{"compound": "Ge2S3Se", "system": "sheet", "method": "DFT-HSE06", "computed VBM–CBM gap [eV]": 0.87}
{"compound": "germanium disulfide", "space_group": "Fd-3m", "method": "DFT-PBEsol", "computed VBM–CBM gap [eV]": 0.16, "measured": "GeS2 (amorphous, glass): optical gap = 3.2 eV (approximate)"}